DFT results

* magnesium-doped GaN with a dopant concentration of 10^15 cm⁻³, grown at 750 °C with anion share 1 and a hydrogen partial pressure of 10^−2 bar: VASP (PBEsol) (remark: hydrogen from H2 or its compound with the anion, whichever gives it the lower chemical potential) acceptor level EA 0.218 eV
* CuInSe2 grown at 950 °C (anion share 0.85, Cu share 1) with Zn at a doping level of 10^20.7 cm⁻³: our DFT code (r2SCAN) acceptor level EA 0.0386 eV, log10 of the solubility limit in cm⁻³ 21.44, μ − μ_sat -0.212 eV
* Si, doped with 10^19.8 cm⁻³ Ga, grown at 1125 °C: HSE (25% exact exchange in Si, 33% in Ge) acceptor level EA 0.0513 eV
* sodium-doped SnSe (10^20 cm⁻³) codoped with lead (10^19.4 cm⁻³) and grown at T = 700 °C with anion share 1: HSE (33% exact exchange) acceptor level EA 0.00300 eV
* GaP containing 10^18.8 Be atoms/cm³, grown at 1000 °C and anion richness 0.5 (0 = anion-poor, 1 = anion-rich): HSE (33% exact exchange) with charged-cell correction acceptor level EA 0.0392 eV
* niobium-doped WSe2 containing 20 mol% MoSe2, with a dopant concentration of 10^20.65 cm⁻³, after growth in 10^−4 bar of hydrogen at 1100 °C and anion share 0.75 followed by annealing at 550 °C: HSE06 with PBEsol spin-orbit shift acceptor level EA 0.142 eV
* lithium-doped ZnO with a dopant concentration of 10^18 cm⁻³, annealed at 600 °C after growth at 700 °C, an anion share of 0.8 and a hydrogen partial pressure of 10^0 bar: HSE (33% exact exchange) with charged-cell correction (remark: hydrogen from H2 or its compound with the anion, whichever gives it the lower chemical potential) acceptor level EA 0.499 eV
* Cu2O containing 10^19 Li atoms/cm³, grown at 1020 °C and anion richness 0.25 (0 = anion-poor, 1 = anion-rich): HSE06 with PBEsol spin-orbit and vibrational shifts acceptor level EA 0.145 eV
* Ge:Al ([Al] = 10^20.2 cm⁻³) grown at 720 °C: HSE (25% exact exchange in Si, 33% in Ge) acceptor level EA 0.00736 eV
* GaP with 30% GaAs, doped with 10^18 cm⁻³ Mg, grown at 1000 °C with anion share 0.9 and 10^−1 bar of hydrogen, annealed at 550 °C: HSE (33% exact exchange) defect calculations acceptor level EA 0.0337 eV
* zinc-doped GaSb with a dopant concentration of 10^20.03 cm⁻³, annealed at 400 °C after growth at 675 °C, an anion share of 0.85 and a hydrogen partial pressure of 10^−3 bar: HSE (33% exact exchange) with PBEsol spin-orbit shift acceptor level EA 0.0106 eV
* AlSb, doped with 10^17.55 cm⁻³ Zn, grown at 400 °C with anion share 0.3: HSE (33% exact exchange) with Kumagai-Oba correction acceptor level EA 0.0337 eV
* AlN, doped with 10^16 cm⁻³ Mg, grown at 1100 °C with anion share 1 and 10^0 bar of hydrogen, annealed at 850 °C: VASP (PBEsol) (remark: hydrogen from H2 or its compound with the anion, whichever gives it the lower chemical potential) acceptor level EA 0.253 eV
* GaSb containing 10^18.4 Be atoms/cm³, grown at 450 °C and anion richness 0.55 (0 = anion-poor, 1 = anion-rich): HSE (33% exact exchange) with PBEsol spin-orbit shift acceptor level EA 0.0107 eV
* CdTe containing 10^18.35 As atoms/cm³, grown at 950 °C and anion richness 0.42 (0 = anion-poor, 1 = anion-rich): HSE (33% exact exchange) with PBEsol spin-orbit shift acceptor level EA 0.0821 eV
* CuGaSe2 grown at 350 °C (anion share 1, Cu share 0.5) with P at a doping level of 10^16.5 cm⁻³: VASP (PBEsol) acceptor level EA 0.0408 eV, log₁₀(compensating charge density/cm⁻³) 18.53
* CuGaS2 grown at 925 °C (anion share 1, Cu share 1) with Be at a doping level of 10^16.5 cm⁻³: our DFT code (r2SCAN) acceptor level EA 0.0851 eV, μ − μ_sat -1.15 eV
* ZnTe containing 10^18.3 Li atoms/cm³, grown at 1000 °C and anion richness 0.95 (0 = anion-poor, 1 = anion-rich): HSE (33% exact exchange) acceptor level EA 0.0447 eV
* GeO2 containing 10^15 N atoms/cm³, grown at 1100 °C and anion richness 1 (0 = anion-poor, 1 = anion-rich): VASP (PBEsol with hybrid band edges) acceptor level EA 2.67 eV
* MoS2, doped with 10^19.5 cm⁻³ Nb, grown at 1100 °C with anion share 0.85: HSE06 with PBEsol spin-orbit shift acceptor level EA 0.167 eV
* CuI with 15% CuBr, doped with 10^19.5 cm⁻³ Zn, grown at 350 °C with anion share 0.6: VASP (PBEsol with hybrid band edges) acceptor level EA 0.163 eV
* GaSb containing 10^19.65 Ge atoms/cm³, grown at 650 °C and anion richness 0 (0 = anion-poor, 1 = anion-rich): HSE (33% exact exchange) with Kumagai-Oba correction acceptor level EA 0.0108 eV
* SnS, doped with 10^19.46 cm⁻³ Na and 10^19.4 cm⁻³ Pb, grown at 200 °C with anion share 1: HSE (33% exact exchange) acceptor level EA 0.00140 eV
* beryllium-doped GaAs with a dopant concentration of 10^20.7 cm⁻³, annealed at 550 °C after growth at 1000 °C, an anion share of 0.65 and a hydrogen partial pressure of 10^−1 bar: HSE (33% exact exchange) with charged-cell correction acceptor level EA 0.0205 eV